Simulation summary

MoVC in P3m1, rhenium-for-molybdenum substitution, 25% Re doping / r²SCAN / density of states within about 0.4 eV of the Fermi energy: 0.475 states/eV per atom
In5Sr in P6/mmm / BEEF-vdW (remark: doubtful) / density of states within about 0.4 eV of the Fermi energy: 0.566 states/eV per atom
GaNi2S3 in Cc / vdW-DF3-opt2 / density of states within about 0.4 eV of the Fermi energy: 0.791 states/eV per atom
Ag2GaAl6 in C2/m, neutral Ga-on-Al antisite (next to 4 Ag, 7 Al and 1 Ga), 27-atom cell / r²SCAN / density of states within about 0.4 eV of the Fermi energy: 0.384 states/eV per atom
GaRu2W in P4/mmm, tin-for-gallium substitution, 1 in every 8 substituted / HSE / density of states within about 0.4 eV of the Fermi energy: 0.457 states/eV per atom
B2 nickel monoaluminide in Pm-3m, magnesium-for-nickel substitution, 1 in every 16 substituted / BEEF-vdW / density of states within about 0.4 eV of the Fermi energy: 0.421 states/eV per atom
Mo5Sc in Cmmm, neutral antisite scandium on the molybdenum sublattice (next to 6 Mo and 2 Sc), 36-atom supercell / r2SCAN+SOC / density of states within about 0.4 eV of the Fermi energy: 0.680 states/eV per atom
Ni4Co4Pt5Fe3Pd4 in I4mm / optPBE-vdW / density of states within about 0.4 eV of the Fermi energy: 1.248 states/eV per atom / spin polarisation in the vicinity of the Fermi level: -30.64 % / maximum local spin moment: 2.825 μB
Cr3As in Pm-3n / r²SCAN / density of states within about 0.4 eV of the Fermi energy: 0.815 states/eV per atom
VTa4HfC4 in P2/m, sulfur-for-carbon substitution (next to 2 Hf, 3 Ta and 1 V), 1 in every 16 substituted / SCAN+rVV10 / density of states within about 0.4 eV of the Fermi energy: 0.359 states/eV per atom
Mg5ZnGa2 in P63/mmc, Ca substituting for Mg (4-fold site), 1 in 30 / r²SCAN / density of states within about 0.4 eV of the Fermi energy: 0.256 states/eV per atom
Co3Si2 in P-3m1, aluminum-for-silicon substitution, 1 in every 12 substituted / mBEEF / density of states within about 0.4 eV of the Fermi energy: 0.405 states/eV per atom
Zr3TiMoC5 in Cm, neutral C vacancy (site 5 of 5), 30-atom cell / GGA-PBEsol / density of states within about 0.4 eV of the Fermi energy: 0.248 states/eV per atom
Pt5RuTi2 in Pbam, neutral vacant platinum site (site 3 of 3), 32-atom supercell / BEEF-vdW / density of states within about 0.4 eV of the Fermi energy: 0.577 states/eV per atom
Cr2VScO6 in R3, nickel-for-chromium substitution (site 1 of 2), 1 in every 8 substituted / GGA-PBEsol / density of states within about 0.4 eV of the Fermi energy: 0.411 states/eV per atom / spin polarisation in the vicinity of the Fermi level: -79.38 % / net spin magnetisation per cell: 16 μB / maximum local spin moment: 2.338 μB
La4RhO7 in C2/m, neutral O vacancy (site 3 of 4), 36-atom cell / HISS / density of states within about 0.4 eV of the Fermi energy: 0.071 states/eV per atom
Rh6BSn4 in P63/mmc / HSE / density of states within about 0.4 eV of the Fermi energy: 0.180 states/eV per atom
HfSb2 in I4/mcm, Ti substituting for Hf, 1 in 8 / r²SCAN / density of states within about 0.4 eV of the Fermi energy: 0.293 states/eV per atom
In2Cu7FeMg2 in Pm, long dopant–dopant distance / GGA-PBEsol / density of states within about 0.4 eV of the Fermi energy: 0.571 states/eV per atom / spin polarisation in the vicinity of the Fermi level: -25.63 % / net spin magnetisation per cell: 4.791 μB / maximum local spin moment: 2.427 μB / E_int of the pair (< 0 for attraction): 0.147 eV
IrNb in P4/mmm, antimony-for-niobium substitution, 1 in every 16 substituted / LDA / density of states within about 0.4 eV of the Fermi energy: 0.785 states/eV per atom
Ba5Al5P in P-6m2, Y substituting for Ba (9-fold site), 1 in 15 / HISS / density of states within about 0.4 eV of the Fermi energy: 0.283 states/eV per atom
dichromium boride in I4/mcm, tellurium-for-boron substitution, 1 in every 8 substituted / r²SCAN / density of states within about 0.4 eV of the Fermi energy: 0.835 states/eV per atom
NbTi3ZrN5 in R3m / GAM / density of states within about 0.4 eV of the Fermi energy: 0.436 states/eV per atom
InNiIrSc in F-43m, neutral vacant nickel site, 32-atom supercell / rMS-RPBEl / density of states within about 0.4 eV of the Fermi energy: 0.555 states/eV per atom